Within r2SCAN+rVV10, C13H16N4O7 (P-1) is found to have a hole mass (at 2° from a) of 5.7 m_e and a hole mass (at 7° from the normal to the ac plane) of 32 m_e. Within DFT (r2SCAN), IrAuS2 (P2/c) is found to have a distance to the next valence band of 0.90 eV. AlNb4C2S (P-6m2) was studied in DFT (r2SCAN), where its electrons per atom (filled shells, Nb 4d) equals 4.1, its band centre from the Fermi level (filled shells, Nb 4d) equals -3.67 eV, its electrons per atom (filled shells, Al 3p) equals 2.1, its band centre from the Fermi level (filled shells, Al 3p) equals -2.95 eV, its electrons per atom (filled shells, C 2p) equals 3.2 and its band centre from the Fermi level (filled shells, C 2p) equals -4.91 eV. Within DFT (r2SCAN), ordered Mg3In0.25Ga0.75 (P4/mmm) is found to have a nearest neighbours (Mg–Ga) of 3.04 Å, a nearest neighbours (Mg–Mg) of 3.05 Å and a nearest neighbours (Mg–In) of 3.08 Å. Within DFT (r2SCAN), Na2CdS2O8 (C2/c) is found to have an elastic constant (C44) of 31.3 GPa, an elastic constant (C55) of 21.1 GPa, an elastic constant (C66) of 36.5 GPa, an elastic constant (C15) of 15.6 GPa, an elastic constant (C25) of 2.0 GPa and an elastic constant (C35) of 5.2 GPa. GaRuNb (P63/mmc) was studied in DFT (r2SCAN), where its nearest neighbours (Ru–Ga) equals 2.56 Å and its nearest neighbours (Nb–Nb) equals 2.67 Å. Within DFT (r2SCAN), Nb7Fe6B8 (P6/m) is found to have a resistivity times mean free path along worst axis of 55.2 ×10⁻¹⁶ Ω m². Within DFT (r2SCAN), Pt3MgY2Ge4 (P-4m2) is found to have an interband ε2 (3 eV) of 12 and an interband ε2 (5 eV) of 8.3. Within r2SCAN+U+rVV10 shifted to the HSE06 gap, TlMgVCl6 (C2/c) is found to have a refractive index at 589 nm (at 24° from a) of 1.85, a refractive index at 589 nm (along b) of 1.87 and a refractive index at 589 nm (at 25° from c) of 1.90. Tl2GeCl4F2 (C2/m) was studied in r2SCAN+rVV10 shifted to the HSE06 gap, where its onset of direct absorption at 1 per μm equals 4.70 eV, its computed onset above band gap equals 0.57 eV, its onset of direct absorption at 10 per μm equals 4.79 eV, its direct absorption at 589 nm equals 0.00 per μm and its efficiency of an ideal solar cell 0.5 μm thick by direct absorption equals 0.0 %. Within r2SCAN+SOC, BiCl3 (P-31m) is found to have a r2SCAN gap with the coupling of 2.52 eV. Within DFT (r2SCAN), MoFe2Pt (I-4m2) is found to have a wavelength (dip in reflectance) of 670 nm and a reflectance (dip in reflectance) of 56 %. ScPaSr2Sb4 (P2/m) was studied in r2SCAN+rVV10, where its band centre from the valence band top (filled shells, Sb 5s) equals -8.51 eV, its electrons per atom (filled shells, Sb 5p) equals 4.1 and its band centre from the valence band top (filled shells, Sb 5p) equals -1.67 eV. Ir3MgSr2As4 (P-4m2) was studied in DFT (r2SCAN), where its field gradient Vzz (Sr) equals -1.24 ×10²¹ V/m², its field gradient's asymmetry (Sr) equals 0.36, its quadrupole coupling size (Sr) equals 9.12 MHz, its highest NQR line (Sr) equals 1.50 MHz, its field gradient Vzz (Mg) equals 0.31 ×10²¹ V/m² and its field gradient's asymmetry (Mg) equals 0.00. Within r2SCAN shifted to the HSE06 gap, PbKRbO3 (C2/c) is found to have an onset of direct absorption at 1 per μm of 3.01 eV, a computed onset above band gap of 0.11 eV, an onset of direct absorption at 10 per μm of 3.68 eV, a direct absorption at 589 nm of 0.00 per μm and an efficiency of an ideal solar cell 0.5 μm thick by direct absorption of 4.5 %. Within DFT (r2SCAN), ZrNiPdZn (F-43m) is found to have a permittivity at 633 nm (ε1) of 4.7 and a permittivity at 633 nm (ε2) of 12.